DFT results

- tetragonal Al2 Ga1 Hf1 in No. 139, silicon dopant on an aluminum site, 1 in 18: r2SCAN+SOC N(E) within ~0.4 eV of EF 0.259 states/eV per atom
- Ba5CaSi12 in R3m, middle pair: PBEsol N(E) within ~0.4 eV of EF 0.528 states/eV per atom
- A15 Ta3Au in Pm-3n, In substituting for Au, 1 in 8: r2SCAN+rVV10 N(E) within ~0.4 eV of EF 1.018 states/eV per atom
- trigonal C1 Cu1 Nb2 S2 in No. 156, tantalum dopant on a niobium site (3-fold site), 1 in 8: r2SCAN+SOC N(E) within ~0.4 eV of EF 0.259 states/eV per atom
- triclinic Co3 Fe1 Hf2 Ni3 in No. 1: r2SCAN N(E) within ~0.4 eV of EF 0.850 states/eV per atom, spin polarisation in the vicinity of the Fermi level -45.01 %, largest local spin magnetic moment μ_spin 2.642 μB, energy of mixing ΔE_mix (reference states: Hf2FeCo6 and Hf2FeNi6, both in space group C2/m) 19.18 meV atom⁻¹
- tetragonal Cu1 Pt1 in No. 141, neutral copper vacancy, 32-atom cell: r2SCAN+D3(BJ)-ATM N(E) within ~0.4 eV of EF 0.838 states/eV per atom
- Ti6Ir7Al16 in Fm-3m, Na substituting for Ti, 1 in 6: MS-PBEl N(E) within ~0.4 eV of EF 0.552 states/eV per atom
- tetragonal Bi1 La6 Sn1 in No. 123: r2SCAN-L N(E) within ~0.4 eV of EF 1.266 states/eV per atom